Simulation summary

Crystal & Space group & Case & Functional & Result \\
\hline
CsInC$_2$S$_6$ & R$\bar{3}$ & - & PET-OMat-S (machine-learned potential) & energy of formation -0.2 eV/atom \\
weberite-type La$_3$TaO$_7$ & - & -0.5% [100] uniaxial strain & r2SCAN+D3(BJ)+SOC & energy relative to the unstrained cell 0.209 meV/atom; uniaxial stress, positive in tension -0.896 GPa \\